GGA-PBEsol run on Pd3C (#182) finished: volume per atom = 12.8 Å3/atom